Calculated properties

intermetallic ZrNi₂Ga, (110) surface slab, roughly 8 Å in thickness, outermost Ga sites occupied by Al | DFT (PBEsol) | work function φ: 3.93 eV
(110)-oriented intermetallic MgScIrNi surface (F4̄3m), film thickness 11.0 Å | vdW-DF3-opt2 (remark: doubtful: it includes the strain energy of another functional's geometry) | γ_surf: 1.74 J/m^2
GaS₄Se₃Ta₄Te (R3m) | hybrid DFT (HSE06) | computed energy band gap: 0.00 eV
iron aluminum silicide (FeAl₃Si₂) (Pbcn), substitutional Co impurity at the Fe site, sublattice concentration 1/4 | DFT (PBEsol) | near-Fermi-level density of states (DOS, window half-width ≈ 0.4 eV): 0.244 states/eV per atom
intermetallic PdFeCu₃Ni₂ (P1) | DFT (r2SCAN) | cell volume per atom: 11.8 Å3/atom
ClGdH₂O₂ (P2₁/m), substitutional La impurity at the Gd site, sublattice concentration 1/4 | hybrid DFT (HSE06) | computed widest band gap in the vicinity of the Fermi level: 6.210 eV | computed E_gap (HOMO-LUMO): 6.210 eV | total spin moment per cell: 21 μ_B | largest single-site spin moment (m_max): 6.950 μ_B
yttrium oxide (Y₄O) (Pm3̄m), substitutional Cl impurity at the O site, sublattice concentration 1/8 | DFT (r2SCAN) | a-axis length: 5.023 Å | avg. dopant–NN distance (6 neighbors): 2.759 Å | ΔV_atom/V_atom: 3.465 %
AlBaFO₄Sr₂ (I4/mcm), substitutional Cd impurity at the Sr site, sublattice concentration 1/8 | DFT (PBEsol) | substitutional energy: 4.41 eV
AlGa₇P₂Sb₆ (Cm), substitutional Ge impurity at the Ga site (site 4 of 7), sublattice concentration 1/21 | hybrid DFT (HSE06) (remark: doubtful: a hybrid seldom loses a moment, so this one has probably kept a false state from its start) | computed E_gap (HOMO-LUMO): 0.000 eV | total spin moment per cell: 0.000 μ_B | largest single-site spin moment (m_max): 0.000 μ_B
(112̄0)-oriented intermetallic AgCu₂ surface (P3₁12), film thickness 8.4 Å | DFT (r2SCAN) | γ_surf: 1.37 J/m^2
(101̄0)-oriented intermetallic TaW₆ surface (R3̄), film thickness 10.3 Å | DFT (r2SCAN) | work function φ: 4.58 eV
calcium platinum phosphide (Ca₂PtP) (Amm2), (010) slab, film thickness 4.3 Å | DFT (r2SCAN) | γ_surf: 0.84 J/m^2
intermetallic PtPd₃Au₂ (P4/mmm) | MACE-MPA-0 (machine-learned potential) | frequency of the lowest Γ-point optical mode (negative values denote imaginary frequencies): 54.30 cm⁻¹
RaO (radium oxide), (112̄0) surface slab, roughly 12 Å in thickness, outermost Ra sites occupied by Ba | DFT (PBEsol) | VBM depth below vacuum: 2.16 eV
intermetallic La₃Ag₂Ga₄ (C2/m) | DFT (PBEsol) | frequency of the lowest Γ-point optical mode (negative values denote imaginary frequencies): 44.43 cm⁻¹
cadmium nitride (CdN₆) (C2) | SOGGA (remark: doubtful) | mh* (harmonic average over directions): 2.477 m_e
Fr2N2Br (C2/m), (010) surface, 9.9 Å film | optPBE-vdW | near-Fermi-level density of states (DOS, window half-width ≈ 0.2 eV): 0.889 states/eV per atom
S₂Sc₂Se (Immm), substitutional Y impurity at the Sc site, sublattice concentration 1/18 | r2SCAN+D3(BJ) | substitutional energy: -0.36 eV
intermetallic CoPd₂ (Immm) | DFT (PBEsol) | a-axis length: 2.683 Å | unit-cell parameter b: 3.697 Å | unit cell dimension c: 8.085 Å | mass density: 11.26 g/cm3 | mean NN distance: 2.620 Å | smallest interatomic separation: 2.614 Å
(100)-oriented intermetallic WRhPt surface (I4mm), film thickness 6.9 Å | DFT (r2SCAN) | mean NN distance: 2.593 Å | slab thickness between the outermost nuclei: 5.638 Å | smallest interatomic separation: 2.547 Å
(100)-oriented intermetallic NiAu₂CuSn₂ surface (Immm), film thickness 7.9 Å | SCAN+rVV10 | work function φ: 4.76 eV
Sr2Pt4Ga3Sn (P-4m2), Pb substituting for Sn, 1 in 4 | mBEEF (remark: doubtful: it includes the strain energy of another functional's geometry) | substitutional energy: 0.87 eV
(110)-oriented intermetallic Sc₅ZrIn₄ surface (P4/mmm), film thickness 4.6 Å | HSE12s (remark: doubtful: it includes the strain energy of another functional's geometry) | γ_surf: 1.12 J/m^2
iron thallium oxide (FeTlO₃) (R3̄) | HSE12 (remark: not the ground state) | largest single-site spin moment (m_max): 3.173 μ_B
AsIn₃Te₄Zn (P1), substitutional Ga impurity at the Zn site, sublattice concentration 1/4 | DFT-LDA (remark: doubtful: it includes the strain energy of another functional's geometry) | substitutional energy: 0.69 eV
UNCl (uranium nitride chloride) (P4/nmm) | PBEsol+U | magnetic moment: 0.67 μB/atom
Sr4Mg4Ga3Sn (Pm) | DFT (r2SCAN) | average distance between Sn and its 9 nearest neighbours: 3.242 Å | average distance between Ga and its 9 nearest neighbours: 3.189 Å
C₃Si₂W, (010) surface slab, roughly 14 angstroms thick, using the ordered phase's crystallographic axes | vdW-DF3-opt1 | computed energy band gap: 0.00 eV
(100)-oriented intermetallic TiPtAu surface (P4/nmm), film thickness 10.1 Å | r2SCAN+rVV10 | γ_surf: 2.58 J/m^2
scandium aluminum indium telluride (Sc₂AlIn₃Te₈) (C2/m) | BEEF-vdW (remark: doubtful: it includes the strain energy of another functional's geometry) | mixing enthalpy with respect to Imma ScIn₂Te₄ and Imma ScAl₂Te₄: -5.592 meV atom⁻¹
titanium palladium silicide (TiPdSi) (Pnma), substitutional Ga impurity at the Si site, sublattice concentration 1/16 | PET-OMat-S (machine-learned potential) | substitutional energy: 0.74 eV
A15 triniobium germanide, substitutional Ir impurity at the Ge site, doped with 25% iridium | DFT (r2SCAN) | near-Fermi-level density of states (DOS, window half-width ≈ 0.4 eV): 0.881 states/eV per atom